When ordered Ba0.8Ca0.2Se [I4/mmm] is calculated with PET-OMat-S+D3(BJ) (machine-learned potential), the formation energy is -2.0 eV per atom.
When Ba2MgCa [Imm2] is calculated with PBEsol, the density of states within about 0.4 eV of the Fermi level is 1.088 states/eV per atom and the highest zone-centre vibration of the computed cell is 136.3 cm⁻¹.